r²SCAN run on Bi3ZrIr4O14 (R-3m) finished: formation energy = -1.39 eV atom⁻¹
r²SCAN run on Na3Os5Pb2 (P-3m1) finished: formation energy = 0.85 eV atom⁻¹
r2SCAN+D4 run on Li2AgBi (Pnma) finished: formation energy = -0.39 eV atom⁻¹
r²SCAN run on YPaZr2O8 (I-4) finished: formation energy = -3.84 eV atom⁻¹
HSE run on Li2MnSiO4 (Pc) finished: formation energy = -2.48 eV atom⁻¹
r2SCAN+rVV10 run on Ni3GaAs3 (P21/m) finished: formation energy = -0.27 eV atom⁻¹
r2SCAN+rVV10 run on Mo2SiO7 (P2) finished: formation energy = -2.36 eV atom⁻¹
r2SCAN+U run on Y2Mn2O5 (Pnnm) finished: formation energy = -3.04 eV atom⁻¹
r2SCAN+rVV10 run on GeRu2O7 (P-1) finished: formation energy = -1.21 eV atom⁻¹
r²SCAN run on La3RuIn (Pnma) finished: formation energy = -0.47 eV atom⁻¹
r²SCAN run on YScZrO5 (P-1) finished: formation energy = -3.80 eV atom⁻¹
r2SCAN+rVV10 run on SnVO3F (Pnma) finished: formation energy = -2.25 eV atom⁻¹